Calculated properties

AgTa2 (space group P4/nmm) by r2SCAN meta-GGA -> average DOS within approximately ±0.2 eV of the Fermi level 0.585 states/eV per atom
TaSi (space group I41/amd), on the lattice of TaAl by mBEEF -> average DOS within approximately ±0.2 eV of the Fermi level 0.694 states/eV per atom, mean magnitude of the group velocity on the Fermi surface 4.620 10⁵ m/s
Ni2TaSi2 (space group I4/mmm) by r2SCAN meta-GGA -> average DOS within approximately ±0.2 eV of the Fermi level 0.459 states/eV per atom
Sn3Al2Ba (space group P6/mmm), lattice parameters set to BaGa2Sn3 values by HSE06 hybrid DFT (remark: doubtful: the k-mesh, or the interpolation on it, may be too coarse) -> average DOS within approximately ±0.2 eV of the Fermi level 0.340 states/eV per atom
In2Cu3 (space group P-3m1), lattice parameters set to Ag3In2 values by r2SCAN meta-GGA -> average DOS within approximately ±0.2 eV of the Fermi level 0.291 states/eV per atom, Drude plasma energy ħω_p averaged over directions 6.006 eV, Drude plasma frequency for light polarized in the basal plane 6.214 eV, ωp ∥ c 5.566 eV, orientation-averaged ρλ product 14.25 10⁻¹⁶ Ω m², ρ0λ within the basal plane 13.33 10⁻¹⁶ Ω m²
MoSi2-type AlAu2 by optB88-vdW -> average DOS within approximately ±0.2 eV of the Fermi level 0.237 states/eV per atom, mean magnitude of the group velocity on the Fermi surface 11.73 10⁵ m/s
Cu3IrPt2 (space group P4/mmm) by HISS -> average DOS within approximately ±0.2 eV of the Fermi level 0.679 states/eV per atom
Mo4W3Ta (space group Pmmm) by DFT-LDA (remark: doubtful) -> average DOS within approximately ±0.2 eV of the Fermi level 0.510 states/eV per atom
Mo2HfN (space group Cmmm) by HSE03 -> average DOS within approximately ±0.2 eV of the Fermi level 0.587 states/eV per atom, mean magnitude of the group velocity on the Fermi surface 4.214 10⁵ m/s
AlSrSi2 (space group P-3m1) by DFT-LDA (remark: doubtful) -> average DOS within approximately ±0.2 eV of the Fermi level 0.210 states/eV per atom
Cu4RhFe (space group Amm2) by DFT-LDA -> average DOS within approximately ±0.2 eV of the Fermi level 0.675 states/eV per atom, spin polarisation in the vicinity of the Fermi level -48.96 %, highest spin moment of any atom 2.607 Bohr magnetons
FeIr7 (space group Fm-3m), at 10 GPa by DFT-LDA (remark: not the ground state; doubtful) -> average DOS within approximately ±0.2 eV of the Fermi level 1.099 states/eV per atom
Sr2PdPtGe6 (space group Amm2) by r2SCAN meta-GGA -> average DOS within approximately ±0.2 eV of the Fermi level 0.332 states/eV per atom
GaAl (space group P-6m2), lattice parameters set to MgGa values by DFT (PBEsol) -> average DOS within approximately ±0.2 eV of the Fermi level 0.440 states/eV per atom, mean magnitude of the group velocity on the Fermi surface 14.53 10⁵ m/s
Mo6NbTa (space group P4/mmm), (100)-plane biaxial strain: +1% by r2SCAN meta-GGA -> average DOS within approximately ±0.2 eV of the Fermi level 0.470 states/eV per atom, strain energy per atom 3.834 meV atom⁻¹, avg. in-plane stress (+ = tension) 3.857 GPa
FeNiCu2 (space group I-4m2) by WC -> average DOS within approximately ±0.2 eV of the Fermi level 0.889 states/eV per atom, mean magnitude of the group velocity on the Fermi surface 2.580 10⁵ m/s, spin polarisation in the vicinity of the Fermi level -64.18 %, highest spin moment of any atom 2.765 Bohr magnetons
Ta2Sc (space group Fd-3m) by r2SCAN meta-GGA -> average DOS within approximately ±0.2 eV of the Fermi level 2.134 states/eV per atom, Drude plasma energy ħω_p averaged over directions 4.077 eV, orientation-averaged ρλ product 7.884 10⁻¹⁶ Ω m²
SnTi (space group P63/mmc), lattice parameters set to TiGe values by DFT (PBEsol) -> average DOS within approximately ±0.2 eV of the Fermi level 0.745 states/eV per atom, mean magnitude of the group velocity on the Fermi surface 2.749 10⁵ m/s
Ir3Co (space group Pm-3m), on the lattice of Ir3Rh by DFT-LDA -> average DOS within approximately ±0.2 eV of the Fermi level 1.558 states/eV per atom, highest spin moment of any atom 0.000 Bohr magnetons
PtRh2Ru (space group I-4m2), [001] axis strained uniaxially by +1.5% by r2SCAN meta-GGA -> average DOS within approximately ±0.2 eV of the Fermi level 1.167 states/eV per atom, mean magnitude of the group velocity on the Fermi surface 4.628 10⁵ m/s, strain energy per atom 3.071 meV atom⁻¹, uniaxial tensile stress (negative in compression) 4.832 GPa
AlCuMg (space group Cmcm) by DFT (PBEsol) -> average DOS within approximately ±0.2 eV of the Fermi level 0.285 states/eV per atom, Voigt–Reuss–Hill shear modulus 48.61 GPa, modulus of elasticity (Hill average) 120.8 GPa, Drude plasma energy ħω_p averaged over directions 6.428 eV, orientation-averaged ρλ product 11.91 10⁻¹⁶ Ω m², isotropic Poisson ratio (VRH) 0.243
Lu3AsS2 (space group P-3m1) by r2SCAN meta-GGA -> average DOS within approximately ±0.2 eV of the Fermi level 0.332 states/eV per atom, Drude plasma energy ħω_p averaged over directions 5.249 eV, Drude plasma frequency for light polarized in the basal plane 5.410 eV, ωp ∥ c 4.911 eV, orientation-averaged ρλ product 15.04 10⁻¹⁶ Ω m², ρ0λ within the basal plane 13.96 10⁻¹⁶ Ω m²
3R-NbSe2 by r2SCAN+D3(BJ) -> average DOS within approximately ±0.2 eV of the Fermi level 0.917 states/eV per atom, mean magnitude of the group velocity on the Fermi surface 2.354 10⁵ m/s
Mn7Pd (space group Fm-3m), (001)-plane biaxial strain: -3% by HSE06 hybrid DFT -> average DOS within approximately ±0.2 eV of the Fermi level 0.393 states/eV per atom, spin polarisation in the vicinity of the Fermi level 45.56 %, highest spin moment of any atom 3.537 Bohr magnetons